DFT results

## MnCo3 (space group P63/mmc)
MEAM (force field) results
energy relative to the Pmmm structure: -19.27 meV/atom

## D03 Cu3Al
DFT-LDA results
remark: doubtful: it includes the strain energy of another functional's geometry
energy relative to the Pmmm structure: -34.37 meV/atom

## TlPbI2Br (space group P21/m)
DFT-LDA results
remark: doubtful: it includes the strain energy of another functional's geometry
energy relative to the Pmmm structure: -28.35 meV/atom

## CsPbI2Br (space group Pmmm), started as P21/m
WC results
remark: doubtful: it includes the strain energy of another functional's geometry
energy relative to the Pmmm structure: -0.08 meV/atom

## Pb2SSe (space group R-3m)
RPBE results
remark: doubtful: it includes the strain energy of another functional's geometry
energy relative to the Pmmm structure: -4.95 meV/atom

## ordered Mg0.75Zn0.25O (space group P4/mmm)
DFT (PBE) results
energy relative to the Pmmm structure: 1.57 meV/atom